First-principles data

## ordered W2Ga0.5Al0.5C (space group P-6m2, No. 187)
MACE-MPA-0 (machine-learned potential) results
elastic stiffness constant C44: 119.3 GPa
Hill-averaged Poisson ratio: 0.312
speed of sound (longitudinal, polycrystalline): 5.022 km/s
isotropic aggregate V_S: 2.623 km/s
Debye temperature Θ_D from the average sound velocity: 370.0 K

## CMg2OSr (space group P3m1, No. 156)
SevenNet-l3i5 (machine-learned potential) results
elastic stiffness constant C44: 37.16 GPa

## As2Ga3Sb (space group P3m1, No. 156)
r²SCAN results
elastic stiffness constant C44: 36.77 GPa
Hill-averaged Poisson ratio: 0.242
Vickers hardness predicted by an empirical model: 6.095 GPa
speed of sound (longitudinal, polycrystalline): 4.702 km/s
isotropic aggregate V_S: 2.744 km/s
Debye temperature Θ_D from the average sound velocity: 310.6 K

## ordered Ga0.5Al1.5Se3 (space group R-3, No. 148)
SevenNet-l3i5 (machine-learned potential) results
elastic stiffness constant C44: 14.09 GPa
Hill-averaged Poisson ratio: 0.313
speed of sound (longitudinal, polycrystalline): 4.155 km/s
isotropic aggregate V_S: 2.167 km/s
Debye temperature Θ_D from the average sound velocity: 256.9 K